gas-phase reaction Al(CH2CHCH2)I2 → Al(CH2CHCH)I + HI by RPBE//PBE0-D3(BJ) (remark: the same calculation in ωB97M-V missed its lab check on main-group barriers) → activation enthalpy at 298 K (one step) 199.4 kJ mol⁻¹
gas-phase reaction Ga(OEt)3 + H2O → Ga(OH)(OEt)2 + EtOH by CCSD(T)//PBE0-D3(BJ) (remark: not checked against measurements; the saddle lies below the separated products; the reactants first form a complex; the barrier from the reactants' complex may be much higher) → enthalpy of activation, ΔH‡, at T = 298 K for a single step, with separated reactants as the zero of enthalpy -33.9 kJ mol⁻¹
gas-phase reaction SiMe3(OEt) + H2O → SiMe2(OH)(OEt) + CH4 by r2SCAN-D4//PBE0-D3(BJ) (remark: not checked against measurements; the barrier from the reactants' complex may be much higher) → enthalpy of activation, ΔH‡, at T = 298 K for a single step, with separated reactants as the zero of enthalpy 167.1 kJ mol⁻¹
gas-phase reaction SiH3(NsBu2) + H2O → SiH3(OH) + HNsBu2 by ωB97M(2)//PBE0-D3(BJ) (remark: not checked against measurements; the barrier from the reactants' complex may be much higher) → enthalpy of activation, ΔH‡, at T = 298 K for a single step, with separated reactants as the zero of enthalpy 70.8 kJ mol⁻¹
gas-phase reaction Si(NMe2)3(OEt) → SiH(NMe2)3 + MeCHO by r2SCAN-D4//PBE0-D3(BJ) (remark: not checked against measurements) → enthalpy of activation at 298 K (one step) 278.7 kJ mol⁻¹
gas-phase reaction Al(CH3CH(CH2)CH3)2(iPr-amd) → AlH(CH3CH(CH2)CH3)(iPr-amd) + CH3C(CH2)CH3, iPr-amd: N,N'-diisopropylacetamidinate by ωB97M(2)//PBE0-D3(BJ) (remark: the same calculation in ωB97M-V missed its lab check on main-group barriers) → activation enthalpy at 298 K (one step) 189.8 kJ mol⁻¹
the gas-phase reaction AsEt3 → AsHEt2 + C2H4 by CCSD(T)//PBE0-D3(BJ) (remark: not checked against measurements) → enthalpy of activation at 298 K (one step) 268.1 kJ mol⁻¹
gas-phase reaction Al(CH3CH(CH2)CH3)2(acac) → Al(CH3C(O)CHC(CH2)O)(CH3CH(CH2)CH3) + CH3CH(CH3)CH3, acac: acetylacetonate by rev-vdW-DF2//PBE0-D3(BJ) (remark: the same calculation in ωB97M-V missed its lab check on main-group barriers) → activation enthalpy at 298 K (one step) 196.9 kJ mol⁻¹